{"compound": "CdAg2SiS2Se2", "space_group": "C2", "system": "+1.6% biaxial strain in the (001) plane, other dimensions held", "method": "r²SCAN", "hole mass (harmonic mean over directions) [m_e]": 1.069, "median energy of the optical transitions [eV]": 5.366, "energy relative to the unstrained cell [meV/atom]": 4.230, "mean in-plane stress, positive in tension [GPa]": 1.844}
{"compound": "Al3GaRh4La2", "space_group": "P-4m2", "method": "HSE06", "density of states within about 0.2 eV of the Fermi level [states/eV per atom]": 0.411, "shear modulus (Hill average) [GPa]": 35.22, "Young's modulus (Hill average) [GPa]": 96.37, "elastic constant C11 [GPa]": 183.3, "elastic constant C12 [GPa]": 86.96, "elastic constant C13 [GPa]": 94.34}
{"compound": "CuCaO2", "space_group": "Cmmm", "system": "+0.5% uniaxial strain along [001]", "method": "PBEsol", "volume [Å³/atom]": 12}
{"compound": "Sn4CuNi2", "space_group": "R-3m", "system": "+1% biaxial strain in the (0001) plane", "method": "PET-OMAD-S (machine-learned potential)", "volume [Å³/atom]": 19}
{"compound": "Ni9ScY2", "space_group": "R-3m", "system": "at 3 GPa", "method": "BEEF-vdW", "theoretical band gap [eV]": 0.0}
{"compound": "Hg4AgBa2Sb3", "space_group": "P-4m2", "method": "vdW-DF-cx", "theoretical band gap [eV]": 0.0}
{"compound": "FeLiC2O6", "space_group": "R-3", "method": "PBEsol", "remark": "not the ground state", "lowest optical phonon at the zone centre (negative if imaginary) [cm⁻¹]": 183.9}
{"compound": "CsCl-type cobalt monosilicide", "system": "-1.5% biaxial strain in the (001) plane", "method": "MACE-MPA-0 (machine-learned potential)", "energy relative to the unstrained cell [meV/atom]": 1.682, "mean in-plane stress, positive in tension [GPa]": -1.542}
{"compound": "ZnSr2PAs", "space_group": "Cmc21", "method": "BLYP", "theoretical smallest direct gap [eV]": 0.517}
{"compound": "Al4AgCo2Ir", "space_group": "C2/m", "system": "R-3m order", "method": "HSE06", "density of states within about 0.4 eV of the Fermi level [states/eV per atom]": 0.412}
{"compound": "smithsonite (zinc carbonate)", "method": "PBEsol", "lattice constant a [Å]": 4.665, "lattice constant c [Å]": 14.88, "density [g/cm³]": 4.454, "mean distance to the nearest neighbour [Å]": 1.456, "lab value": "a = 4.653, c = 15.026 Å (smithsonite), density = 4.4 g/cm³ (smithsonite)"}
{"compound": "PdNiSi2", "space_group": "P4mm", "method": "LDA", "formation energy [eV/atom]": -0.5}